Calculated properties

## Rb2K3AuP2 in P6_3/mmc, hexagonal
r2SCAN+rVV10 results
ΔEf: -0.48 eV per atom

## Mg3Ni4Ge4 in Immm, orthorhombic
r2SCAN meta-GGA results
ΔEf: -0.29 eV per atom

## Cs2KPtO2 in Pnnm, orthorhombic
r2SCAN+rVV10 results
ΔEf: -1.06 eV per atom

## CaLa4N4 in I4/m, tetragonal
r2SCAN meta-GGA results
ΔEf: -1.33 eV per atom